Simulation summary

We ran r²SCAN+rVV10 on a Si atom (in H2ISi; bonded to 2 H and I, and to As of the surface) of reacted SiH2I2 (split into H2ISi (on As) and I (on In)) on In0.5Ga0.5As(110) (clean surface) (adsorption density 0.69 nm⁻²) (remark: the alloy is an ordered stand-in; other products may be lower) and found that its d(Si–H) is 1.48 angstrom, its d(Si–I) is 2.50 angstrom, its Si–As bond length to the surface is 2.33 angstrom and its perpendicular height above the outermost heavy atom of the adsorbate-free substrate is 1.3 angstrom. We ran r²SCAN+rVV10 on a Si atom (in CH5OSi; bonded to H, O and C, and to O of the surface) of the adsorbed product of the step O-SiHMe(OEt)* + H2O → O-SiHMe(OH)* + EtOH (earlier: SiHMe(OEt)2 binds at O-H and loses OEt as EtOH) on a-SiO2 (4.1 OH/nm²) (adsorption density 0.69 nm⁻²) (remark: one small patch, and a learned potential made the glass; the surface is metastable, as it has a lower form; the product may have lower forms) and found that its d(Si–H) is 1.48 angstrom, its d(Si–O) is 1.66 angstrom, its d(Si–C) is 1.83 angstrom, its Si–O bond length to the surface is 1.64 angstrom and its perpendicular height above the outermost heavy atom of the adsorbate-free substrate is 0.1 angstrom. When a Si atom (bonded to 2 H and 2 N) of intact adsorbed SiH2(NEt2)2 on bare Ru(0001) (coverage 0.63 per nm²) is calculated with r²SCAN+rVV10 (remark: at best metastable, as a reacted form is lower), the d(Si–H) is 1.48 angstrom, the shortest Si–N bond is 1.72 angstrom, the maximum bond distance r_max(Si–N) is 1.74 angstrom and the perpendicular height above the outermost heavy atom of the adsorbate-free substrate is 4.6 angstrom.